Simulation summary

crystal & case & method & remark & result \\
\hline
a-InGaZnO$_{4}$ & Ga atom (neighbours O at 1.80, 1.82, 1.86 and 1.89 Å; nearest metal Zn at 2.90 Å; 3.65 Å from the defect) at interstitial H (charge +1; as a hydroxyl; nearest metals Ga at 2.6 Å, In at 2.7 Å, In at 2.7 Å, Ga at 3.0 Å and Zn at 3.4 Å) & LAK ΔSCF on r2SCAN geometries & not checked against measurements; a learned potential made the glass; includes a lasting rearrangement of the glass; without the cell's charged background, about 0.2 eV higher per unit of positive charge & core-level Ga 2p binding-energy shift (relative to its element's mean in the defect-free film) -0.13 eV \\
bilayer of a-SiO$_{2}$ on top of a-InGaZnO$_{4}$ & Ga atom (bonded to 4 O at 1.81 to 1.91 Å; 3.8 Å from the defect's centre; 2.8 Å into the amorphous InGaZnO4 from the interface) at interstitial O (charge +2; 6.2 Å into the amorphous InGaZnO4 from the interface) in a stack & HSE06 ΔSCF & atoms' shifts narrowly missed their lab check; one small model of the interface; includes a wider rearrangement of the stack; an unsure alignment; atoms move off their sites & core-level Ga 2p binding-energy shift (relative to the same atom without the defect) 0.31 eV \\
amorphous ternary oxide containing indium and gallium in a mole ratio of 3 to 1 & Ga atom (with a share of the trapped electrons; neighbours O at 1.84, 1.90 and 1.99 Å; nearest metal In at 2.82 Å; 1.6 Å from the defect) at an O vacancy with one H 2.3 Å away (charge -1; as H on metal; the missing O was bonded to 4 In; the metals nearest to the vacant site are Ga at 1.6 Å, In at 2.2 Å, In at 2.3 Å, In at 2.6 Å and In at 3.7 Å) & HSE06 ΔSCF on r2SCAN geometries & not checked against measurements; a learned potential made the glass; it may ionize in a larger cell; metals trap two of the electrons, and in HSE06 such forms are almost never as stable as charge +1; without the cell's charged background, about 0.2 eV higher per unit of positive charge & core-level Ga 2p binding-energy shift (relative to its element's mean in the defect-free film) -0.56 eV \\
In-Ga-Zn oxide (amorphous, 1:3:2 metal atomic ratio) & Ga atom (with a share of the trapped electrons; neighbours O at 1.83, 1.86 and 1.94 Å; nearest metal Ga at 2.39 Å; 1.69 Å from the defect) at an O vacancy (charge 0; the missing O was bonded to 2 Ga and 1 Zn; nearest metals Ga at 1.7 Å, Ga at 1.7 Å, Zn at 2.8 Å, Ga at 3.2 Å and Ga at 3.3 Å) & r2SCAN ΔSCF & not checked against measurements; a learned potential made the glass & core-level Ga 2p binding-energy shift (relative to its element's mean in the defect-free film) -0.30 eV \\
coherently strained Al$_{0.25}$Ga$_{0.75}$N on GaN(0001) & Ga atom (bonded to 3 N at 1.87 Å; 2.4 Å from the defect's centre; 4.3 Å into the Al0.25Ga0.75N from the interface at the Ga face (0001) of GaN) at an N vacancy (charge +3; 3.5 Å into the Al0.25Ga0.75N from the interface at the Ga face (0001) of GaN) in a stack & PBEsol ΔSCF on HSE06 geometries & atoms' shifts narrowly missed their lab check; one small model of the interface; the alloy is an ordered stand-in; a final state kept from drawing electrons into an empty level; includes this model's interface dipole & core-level Ga 2p binding-energy shift (relative to the mean line inside the GaN without the defect) 1.78 eV; initial-state part of the Ga 2p shift (relative to the mean line inside the GaN without the defect) 2.00 eV; final-state (screening) part of the Ga 2p shift (relative to the mean line inside the GaN without the defect) -0.22 eV \\
amorphous In-Ga-Zn oxide (In:Ga:Zn = 2:3:1) & random atom, defect-free & r2SCAN ΔSCF & not checked against measurements; a learned potential made the glass & core-level Ga 2p binding-energy shift (relative to its element's mean in the defect-free film, mean over 16 sites) 0.09 eV; core-level Ga 2p binding-energy shift (relative to its element's mean in the defect-free film, lowest of 16 sites) -0.46 eV; core-level Ga 2p binding-energy shift (relative to its element's mean in the defect-free film, highest of 16 sites) 0.50 eV; scatter (1σ) of the core-level Ga 2p binding-energy shift (over 16 sites) 0.28 eV; core-level Ga 2p binding-energy shift (relative to its element's mean in the defect-free film, mean over the 12 sites where it's bonded to 4 O) 0.07 eV; core-level Ga 2p binding-energy shift (relative to its element's mean in the defect-free film, mean over the 4 sites where it's bonded to 5 O) 0.15 eV \\
amorphous In-Ga-Zn oxide (In:Ga:Zn = 3:1:1) & Ga atom (neighbours O at 1.80, 1.82, 1.84 and 1.85 Å; nearest metal In at 3.03 Å), defect-free, quenched sample 5 & LAK ΔSCF on r2SCAN geometries & not checked against measurements; a learned potential made the glass & core-level Ga 2p binding-energy shift (relative to its element's mean in the defect-free film) -0.08 eV \\
amorphous ternary oxide containing indium and gallium in a mole ratio of 1 to 2 & Ga atom (with a share of the trapped electrons; neighbours O at 1.86, 2.02 and 2.02 Å; nearest metal In at 2.64 Å; 4.79 Å from the defect) at interstitial H (charge -1; as a hydroxyl; nearest metals Ga at 2.4 Å, Ga at 2.5 Å, Ga at 2.8 Å, In at 2.9 Å and In at 3.2 Å) & r2SCAN ΔSCF & not checked against measurements; a learned potential made the glass; metals trap two of the electrons, and in HSE06 such forms are almost never as stable as charge +1; includes a lasting rearrangement of the glass; without the cell's charged background, about 0.2 eV higher per unit of positive charge & core-level Ga 2p binding-energy shift (relative to its element's mean in the defect-free film) -0.13 eV \\
Si$_{3}$N$_{4}$/GaN stack with interfaces on the polar GaN faces & Ga atom (bonded to 3 N at 1.94 to 1.97 Å; 1.9 Å from the defect's centre; 4.0 Å into the GaN from the interface at the N face (000-1) of GaN) at an N vacancy (charge +1; 3.3 Å into the GaN from the interface at the N face (000-1) of GaN) in a stack & PBEsol ΔSCF on HSE06 geometries & atoms' shifts narrowly missed their lab check; one small model of the interface & core-level Ga 2p binding-energy shift (relative to the mean line inside the GaN without the defect) 0.42 eV; initial-state part of the Ga 2p shift (relative to the mean line inside the GaN without the defect) 0.83 eV; final-state (screening) part of the Ga 2p shift (relative to the mean line inside the GaN without the defect) -0.41 eV \\
amorphous Ga-Zn oxide (Ga:Zn = 2:1) & Ga atom (neighbours O at 1.83, 1.83 and 1.94 Å; H at 1.60 Å; nearest metal Zn at 2.80 Å; 1.6 Å from the defect) at an O vacancy holding one H (charge +1; as H on metal; the missing O was bonded to 2 Ga and 2 Zn; nearest metals Ga at 2.2 Å, Zn at 2.4 Å, Ga at 2.4 Å, Zn at 2.6 Å and Ga at 3.5 Å) & LAK ΔSCF on r2SCAN geometries & not checked against measurements; a learned potential made the glass; without the cell's charged background, about 0.2 eV higher per unit of positive charge & core-level Ga 2p binding-energy shift (relative to its element's mean in the defect-free film) 0.00 eV \\
amorphous In-Ga-Zn oxide (In:Ga:Zn = 1:4:1) & Ga atom (neighbours O at 1.83, 1.89 and 1.94 Å; H at 1.52 Å; nearest metal Ga at 3.11 Å; 1.52 Å from the defect) at an O vacancy holding one H (charge -1; as H on metal; the missing O was bonded to 1 In and 2 Ga; nearest metals In at 1.7 Å, Ga at 1.9 Å, Ga at 1.9 Å, Ga at 3.2 Å and Ga at 3.6 Å) & HSE06 ΔSCF on r2SCAN geometries & not checked against measurements; a learned potential made the glass; metals trap two of the electrons, and in HSE06 such forms are almost never as stable as charge +1; without the cell's charged background, about 0.2 eV higher per unit of positive charge & core-level Ga 2p binding-energy shift (relative to its element's mean in the defect-free film) -0.42 eV \\
amorphous ternary oxide containing gallium and zinc in a mole ratio of 1 to 2 & Ga atom (with a share of the trapped electrons; neighbours O at 1.89, 1.89 and 2.06 Å; nearest metal Zn at 2.52 Å; 1.95 Å from the defect) at an O vacancy (charge 0; the missing O was bonded to 2 Ga and 1 Zn; nearest metals Zn at 1.5 Å, Ga at 1.9 Å, Ga at 2.4 Å, Zn at 3.2 Å and Zn at 3.4 Å) & HSE06 ΔSCF on r2SCAN geometries & not checked against measurements; a learned potential made the glass & core-level Ga 2p binding-energy shift (relative to its element's mean in the defect-free film) -0.56 eV \\